Computed values

RPBE//rev-vdW-DF2 predicts that the surface step SiH3CH3(ads) → CH3(ads) + SiH3(ads) on Co/Si-terminated CoSi(100) with a preadsorbed CH2CHCH2 coverage of 3.4 nm⁻² (surface cell area 1.17 nm²) (remark: the layer rearranges into a higher form than its reference, and a lower one may exist; the clean surface's value is doubtful) has a ΔΔE_TS (covered − clean, each vs. gas phase) of 1.47 eV.